Computed values

HSE06 hybrid DFT predicts that TlIn15Sn16O56 in R-3m has a calculated VBM–CBM gap of 1.85 eV.

r²SCAN+rVV10 gives Zn2In2GaAs3Te2 in C2 a ρ_calc of 5.60 g cm⁻³, a decomposition energy (negative if stable) of 36 meV per atom and a crystal binding energy relative to isolated atoms of 3.00 eV/atom.

r2SCAN meta-GGA gives TlDy15O23(O2) in P1 a self-trapping energy E_ST of a hole of 1.15 eV and a depth of the hole polaron level of 2.51 eV.

r2SCAN meta-GGA predicts that Mg2WMoN4 in Pmmn has a net magnetization of 0.00 μ_B/atom.